Simulation summary

According to r2SCAN+D3(BJ), the point defect $\mathrm{V_{Se}}^{0}$ in Ta$_{2}$Se (P4/nmm) (supercell of 24 atoms, under tantalum-rich conditions) has an E$_{f}$ of 1.29 eV.
At the PBE+D4 level, a neutral Mg-on-Lu antisite in MgLuIn3Ga3 (P-4m2) (32-atom cell, from the pure elements) (remark: doubtful: it includes the strain energy of another functional's geometry) shows an E$_{f}$ of 1.38 eV.
At the optB88-vdW level, a neutral Se-on-W antisite in TaWSSe3 (P3m1) (24-atom cell, from the pure elements) (remark: doubtful: it includes the strain energy of another functional's geometry) shows an E$_{f}$ of 5.07 eV.
At the PBE level, the point defect $\mathrm{W_{Mo}}^{0}$ in WMoN$_{2}$ (Imm2) (32-atom cell, chemical potentials of the pure elements) shows an E$_{f}$ of 0.47 eV.
According to PBEsol, the point defect $\mathrm{V_{O}}^{0}$ (next to 6 Mg) in Mg$_{2}$ZnO$_{3}$ (P$\bar{3}$m1) (24-atom cell, chemical potentials of the pure elements) has an E$_{f}$ of 6.82 eV.
At the SevenNet-l3i5+D3(BJ) (machine-learned potential) level, a neutral H interstitial in K2TaNbO6 (P4/mmm) (30-atom cell, from the pure elements) shows an E$_{f}$ of 0.61 eV.
According to r2SCAN+rVV10, the point defect $\mathrm{V_{Sn}}^{0}$ in Ag$_{4}$In$_{2}$SnSb (Pmm2) (32-atom cell, chemical potentials of the pure elements) (remark: doubtful: it includes the strain energy of another functional's geometry) has an E$_{f}$ of 0.33 eV.
At the vdW-DF-C09 level, the point defect $\mathrm{H_{i}}^{0}$ in TiNb$_{2}$MoN$_{4}$ (P2/m) (32-atom cell, chemical potentials of the pure elements) (remark: doubtful: it includes the strain energy of another functional's geometry) shows an E$_{f}$ of 1.29 eV.
According to PBE, the point defect $\mathrm{V_{Se}}^{0}$ in Pb$_{4}$S$_{3}$Se (R$\bar{3}$m) (32-atom cell, chemical potentials of the pure elements) has an E$_{f}$ of 2.26 eV.
At the PBEsol level, the point defect $\mathrm{V_{S}}^{0}$ in spinel Ni$_{3}$S$_{4}$ (supercell of 28 atoms, under nickel-rich conditions) shows an E$_{f}$ of 0.71 eV.
At the PBE level, the point defect $\mathrm{V_{S}}^{0}$ (site 3 of 5) in Cd$_{4}$Hg$_{2}$S$_{5}$Te (P1) (24-atom cell, chemical potentials of the pure elements) shows an E$_{f}$ of 1.34 eV.
According to RPBE, the point defect $\mathrm{V_{In}}^{0}$ in InAlO$_{3}$ (R32) (40-atom cell, chemical potentials of the pure elements) (remark: doubtful: it includes the strain energy of another functional's geometry) has an E$_{f}$ of 6.28 eV.
At the r²SCAN level, a neutral Cd interstitial in Cd3S2Se (P3m1) (36-atom cell, from the pure elements) (remark: doubtful: it includes the strain energy of another functional's geometry) shows an E$_{f}$ of 1.93 eV.
According to r²SCAN, the point defect $\mathrm{Ti_{Pt}}^{0}$ in half-Heusler TiPtSn (F$\bar{4}$3m) (24-atom cell, chemical potentials of the pure elements) has an E$_{f}$ of 4.33 eV.
According to SevenNet-l3i5 (machine-learned potential), the point defect $\mathrm{V_{O}}^{0}$ (4-fold site) in Hf$_{3}$TiO$_{8}$ (I$\bar{4}$2m) (24-atom cell, chemical potentials of the pure elements) has an E$_{f}$ of 5.70 eV.
At the rev-vdW-DF2 level, a neutral Te vacancy (next to 3 Nb) in NbWTe4 (P-6m2) (24 atoms per supercell, pure elements as reference) shows an E$_{f}$ of 2.08 eV.